Calculated properties

HSE06 on r2SCAN geometries gives an O atom (bonded to 1 In, 1 Ga and 1 Zn; 3.93 Å from the defect) at an O vacancy holding one H (charge -1; as H on metal; the missing O was bonded to 3 In; nearest metals In at 1.9 Å, In at 2.0 Å, In at 2.2 Å, Zn at 3.0 Å and In at 3.1 Å) in InGaZnO4 with an amorphous structure (remark: such values missed their lab check; a learned potential made the glass; it may ionize in a larger cell; metals trap two of the electrons, and in HSE06 such forms are almost never as stable as charge +1) a quadrupole coupling C_Q of ¹⁷O of 4.02 MHz.